Simulation summary

We ran r2SCAN meta-GGA on RbCaRhH6 [R3m, no. 160] and found that its atomic volume is 14.8 Å3/atom.

When MgRh4Al3 [Im-3m, no. 229] is calculated with r2SCAN meta-GGA, the atomic volume is 13.4 Å3/atom.

We ran r2SCAN meta-GGA on La3InI3 [Pm-3m, no. 221] and found that its phonon-limited resistivity at 300 K along the most conductive direction (r2SCAN) is 38.47 μΩ-cm, its ρ_max/ρ_min over crystal directions in r2SCAN is 1, its phonon-limited resistivity at 77 K from the Ziman formula (r2SCAN) is 7.87 μΩ-cm, its r2SCAN relative temperature coefficient of the electron-phonon resistivity, d(ln ρ)/dT, at 300 K is 0.345 % per K, its τ_Drude (300 K, r2SCAN) is 27.2 fs and its r2SCAN plasma frequency is 2.16 eV.

We ran isotropic Eliashberg theory in r2SCAN on Rb2Au3Te3 [P-62m, no. 189] and found that its r2SCAN superconducting transition temperature from isotropic Eliashberg theory is 0.0 K.

When NaRe2O6 [Fm-3m, no. 225] is calculated with r2SCAN with the coupling to phonons, the γ (r2SCAN) is 6.40 mJ/(mol K²).

We ran PBEsol, quasi-harmonic to first order on Mo2NiAl2B2 [Cmmm, no. 65] and found that its direction-averaged linear CTE at 300 K from PBEsol is 8.0 ppm/°C, its linear thermal expansivity α averaged from 300 K to 1000 K using the PBEsol functional is 9.2 ppm/°C, its average Grüneisen parameter at 300 K (PBEsol) is 1.75 and its α_V B_T (300 K, PBEsol) is 5.13 MPa/K.

When dirubidium disulfide [Immm, no. 71] is calculated with r2SCAN+rVV10, the calculated density is 2.68 g/cc, the formation energy ΔE_cp relative to the most competing phases is 15 meV atom⁻¹ and the atomization energy per atom is 3.04 eV per atom. In experiments on Rb2S2 (phase not stated), the density is 2.79 g/cm³.

When FeGeSe2 [Pc] is calculated with HSE06 hybrid DFT, the calculated bandgap is 0.77 eV.

When Ti2MnBe [Fm-3m, no. 225] is calculated with r2SCAN meta-GGA, the calculated bandgap is 0.00 eV.

We ran HSE06 hybrid DFT on Ba2FeTaO6 [Fm-3m] and found that its calculated bandgap is 3.44 eV.

When elpasolite Cs2KCoF6 is calculated with r2SCAN+U, the atomic volume is 18.2 Å3/atom.

We ran r2SCAN meta-GGA on RbH4Cl5 [I-4, no. 82] and found that its E_form is -0.92 eV per atom.

We ran r2SCAN meta-GGA on LiMoIr6 [P4/mmm, no. 123] and found that its atomic volume is 14.0 Å3/atom.

We ran HSE06 hybrid DFT on Na3BiZn2O6 [C2/m, no. 12] and found that its calculated bandgap is 2.96 eV.

When LuSbSe [P4/nmm, no. 129] is calculated with rev-vdW-DF2, the calculated density is 8.56 g/cc, the formation energy ΔE_cp relative to the most competing phases is 41 meV atom⁻¹ and the electronic density of states at the Fermi level N(E_F) is 0.09 per eV per atom.

We ran r2SCAN+rVV10 on Cu2Ga4Te7 [C2] and found that its atomic volume is 28.5 Å3/atom.

When CaLaRh2P2 [Imm2, no. 44] (compare: mixture) is calculated with LDA against the same mixture, the E(compound) − E(competing-phase mixture) in DFT-LDA is 28 meV atom⁻¹.

We ran HSE06 hybrid DFT on Li2SiN2 [P-3m1, no. 164] and found that its E_form is -0.71 eV per atom.

When 2H-NbS2 [P63/mmc] is calculated with r2SCAN+rVV10, the net magnetization is 0.00 μ_B/atom.

When FrMgF3 [Pm-3m] is calculated with HSE06 hybrid DFT, the net magnetization is 0.00 μ_B/atom.

We ran r2SCAN meta-GGA on V5NiGe2 [I4/mcm, no. 140] and found that its net magnetization is 0.00 μ_B/atom.

When Ba2AcN2Cl [Cm, no. 8] is calculated with r2SCAN+rVV10, the E_form is -1.55 eV per atom.

We ran r2SCAN+rVV10 on Pb2BrClF2 [P4/nmm, no. 129] and found that its calculated minimum direct band gap is 3.18 eV.

When aluminium monosulfide [P63/mmc, no. 194] is calculated with r2SCAN+rVV10, averaged at 300 K, the average effective mass of holes is 0.76 m_e.